{"formula": "HfCl4 adsorbed on α-quartz SiO2(10-10) with 7.6 vicinal silanols per nm²", "case": "coverage 0.76 per nm², intact", "xc": "r2SCAN+rVV10", "shortest adsorbate–surface Hf–O distance [Å]": 2.29, "shortest hydrogen bond donated by surface O-H groups, H···Cl distance [Å]": 2.14, "largest change in Hf-Cl bond length on adsorption [Å]": 0.086}
{"formula": "Hf(NEtMe)4 adsorbed on amorphous InGaZnO4 with 6.9 OH per nm²", "case": "adsorbed without dissociation, 0.43/nm²", "xc": "r2SCAN+rVV10", "remark": "one small patch, and a learned potential made the glass; the surface is metastable, as it has a lower form; at best metastable, as a reacted form is lower in r2SCAN+rVV10", "shortest adsorbate–surface Hf–O distance [Å]": 2.19, "shortest adsorbate–surface N–Ga distance [Å]": 2.00, "shortest hydrogen bond donated by surface O-H groups, H···N distance [Å]": 1.78, "largest change in Hf-N bond length on adsorption [Å]": 0.227, "largest change in C-N bond length on adsorption [Å]": 0.028, "largest change in C-H bond length on adsorption [Å]": -0.011}
{"formula": "HfCl4 on clean RuO2(110)", "case": "adsorbed without dissociation, 0.85/nm²", "xc": "vdW-DF2", "remark": "partly dissociated, with a bond stretched by over 18%", "shortest adsorbate–surface Hf–O distance [Å]": 2.12}
{"formula": "HfCl4 adsorbed on Ru(0001), with a quarter layer of O in hcp hollows (2×2)", "case": "coverage 0.99 per nm², intact", "xc": "vdW-DF2", "shortest adsorbate–surface Hf–O distance [Å]": 2.10}
{"formula": "Hf(NMe2)4 adsorbed on W(110), with half a layer of O in threefold hollows (2×1)", "case": "adsorbed without dissociation, 0.88/nm²", "xc": "rev-vdW-DF2", "remark": "partly dissociated, with a bond stretched by over 18%; at best metastable, as a reacted form is lower in r2SCAN+rVV10", "shortest adsorbate–surface Hf–O distance [Å]": 2.21}
{"formula": "Hf(NMe2)4 adsorbed on bare rutile SnO2(110)", "case": "coverage 0.78 per nm², intact", "xc": "r2SCAN+rVV10", "remark": "the gap nearly closes, so it's sensitive to the cell and method", "shortest adsorbate–surface Hf–O distance [Å]": 2.10, "shortest adsorbate–surface N–Sn distance [Å]": 2.23, "largest change in Hf-N bond length on adsorption [Å]": 0.321, "largest change in C-N bond length on adsorption [Å]": 0.043, "largest change in C-H bond length on adsorption [Å]": -0.022}
{"formula": "HfI4/(2×1)-O/Mo(110) with half a monolayer of threefold-site O", "case": "adsorbed without dissociation, 0.89/nm²", "xc": "rev-vdW-DF2", "shortest adsorbate–surface Hf–O distance [Å]": 2.02}
{"formula": "Hf(OMe)4 adsorbed on hydroxylated α-Al2O3(0001), with 15.3 bridging OH per nm²", "case": "coverage 0.73 per nm², intact", "xc": "r2SCAN+rVV10", "shortest adsorbate–surface Hf–O distance [Å]": 2.38, "shortest O-H···O hydrogen bond length, from surface H to acceptor O [Å]": 1.53, "largest change in Hf-O bond length on adsorption [Å]": 0.134, "largest change in C-O bond length on adsorption [Å]": 0.022}
{"formula": "HfCl4 on hydroxylated β-Ga2O3(010) (5.8 terminal and 5.8 bridging OH per nm²)", "case": "adsorbed without dissociation, 0.73/nm²", "xc": "r2SCAN+rVV10", "shortest adsorbate–surface Hf–O distance [Å]": 2.18, "shortest hydrogen bond donated by surface O-H groups, H···Cl distance [Å]": 2.14, "largest change in Hf-Cl bond length on adsorption [Å]": 0.191}
{"formula": "HfCl4/β-Si3N4(0001) with 6.0 OH and 6.0 NH per nm²", "case": "adsorbed without dissociation, 0.67/nm²", "xc": "r2SCAN+rVV10", "remark": "the surface is metastable, as it has a lower form; a bond of the surface opens", "shortest adsorbate–surface Hf–O distance [Å]": 1.96, "shortest hydrogen bond donated by surface O-H groups, H···Cl distance [Å]": 2.13, "largest change in Hf-Cl bond length on adsorption [Å]": 0.202}
{"formula": "HfI4 on a TiN(111) slab whose next N layer is fully exchanged for O", "case": "adsorbed without dissociation, 1.08/nm²", "xc": "vdW-DF2", "remark": "an idealized termination; at best metastable, as a reacted form is lower in r2SCAN+rVV10; a bond of the surface opens", "shortest adsorbate–surface Hf–O distance [Å]": 2.04}
{"formula": "HfF4 on hydroxylated anatase TiO2(001) with 4.7 terminal OH per nm²", "case": "adsorbed without dissociation, 0.78/nm²", "xc": "r2SCAN+rVV10", "remark": "the real surface's reconstruction is left out", "shortest adsorbate–surface Hf–O distance [Å]": 2.14, "shortest adsorbate–surface F–Ti distance [Å]": 1.97, "largest change in Hf-F bond length on adsorption [Å]": 0.284}